W6V5Ti (Immm), (001)-oriented surface, 19.5 Å thick film; optB88-vdW; density of states within about 0.2 eV of the Fermi level: 0.972 states/eV per atom
TiWHf2O8 (Pm), niobium dopant on a hafnium site (site 1 of 2), 1/4 substitution; DFT-PBEsol (remark: doubtful: the result may have an error that comes from the set-up or the analysis); largest spin moment on one atom: 0.320 μB